DFT results

formula	symmetry	case	method	surface energy σ [J/m^2]
(100)-oriented tetragonal germanium monoarsenide surface	-	-	DFT-r2SCAN	0.4
marcasite-type FeSe2	Pnnm	(101) surface, no spin	r²SCAN+rVV10	1.0
(100)-oriented PdBa3O surface	Pnma, orthorhombic	-	r²SCAN+rVV10	0.5
(0001)-oriented Pb3Y3Ca2 surface	P63/mcm, hexagonal	alternative termination	DFT-PBE	0.7
(001)-oriented MoTaN surface	P4/nmm, tetragonal	-	DFT-PBE	1.2
(0001)-oriented Al2CaSi2 surface	P-3m1, trigonal	-	r²SCAN+rVV10	1.0
(110)-oriented Yb3GeO surface	Pnma, orthorhombic	-	r²SCAN+rVV10	1.4
ZrGeSb	I4/mmm	(001) surface	r²SCAN+rVV10	1.2